## tetragonal tungsten disilicide [No. 139], He in an interstitial position, most stable position, He coordination: 4 Si
r²SCAN results
He vibrational energy ħω (lowest of three modes, frozen host lattice): 95 meV
energy quantum of the second-highest of the three localised helium vibrations with the host held fixed: 100 meV
highest He vibrational frequency ħω in the rigid-lattice approximation: 100 meV

## cubic OsAl [No. 221], bound He–vacancy pair, with the vacancy on the Al site,, He coordinated by 7 Al and 7 Os, one Os displaced from its lattice site onto the Al sublattice
r²SCAN results
He vibrational energy ħω (lowest of three modes, frozen host lattice): 54 meV
energy quantum of the second-highest of the three localised helium vibrations with the host held fixed: 54 meV
highest He vibrational frequency ħω in the rigid-lattice approximation: 64 meV

## tetragonal dititanium nitride [No. 136], He_i diffusion, at the highest-energy saddle point for 3D diffusion, He coordinated by 4 Ti and 3 N
r²SCAN results
lower vibrational energy ħω of He perpendicular to the migration path (host atoms fixed): 102 meV
higher He vibrational frequency ħω normal to the jump path in a rigid host lattice: 121 meV